ZrGexSi1−xO4 (x = 0.1) (I4_1/a), random alloy by HSE06 => calculated band gap 5.97 eV
defect chalcopyrite zinc aluminum telluride, Zn-on-Al antisite defect (Zn_Al), Wyckoff position 2b at (0, 0, 0.5), most favourable chemical potential limit for the defect by r2SCAN+rVV10 with HSE06 band edges => formation energy with Fermi level in mid gap -0.02 eV
rutile germanium oxide (P4_2/mnm), vacancy–H complex (V_Ge–H_i) by HSE06 (remark: v_Ge–H_i can rearrange into a lower defect) => net spin moment (charge -2) 1 μB, net spin moment (charge -3) 0 μB
zinc(II) oxide (ZnO), Ga–Li complex (Ga_Zn–Li_Zn) by HSE06 (remark: a level of Li_Zn(0) may be missing; Li_Zn probably holds its hole too weakly here) => binding energy (positive if they attract) (Fermi level at the valence band's top) 0.41 eV, binding energy (positive if they attract) (between neutral defects) 2.94 eV
ordered Na0.25Li0.75NH2(112) slab (I-4), LiH termination above LiH and NH2, from the bulk band edges by HSE06 => electron affinity 1.00 eV
rutile magnesium fluoride(101) slab (P4_2/mnm), F termination above Mg by r²SCAN => outer atoms move out from slab middle (F) -0.04 Å
BaN2Si (Cmce), N-site C (C_N), Wyckoff 8e, x = 0.25, y = 0.4, z = 0.25 by r2SCAN with HSE06 band edges => unpaired electrons (charge +1) 2, unpaired electrons (charge 0) 1, unpaired electrons (charge -1) 0.00
PbxSn1−xSe (x = 0.867) (Fm-3m), random alloy by r2SCAN+rVV10 => mean nearest neighbour distances (Pb–Se) 3.07 Å, mean nearest neighbour distances (Sn–Se) 3.02 Å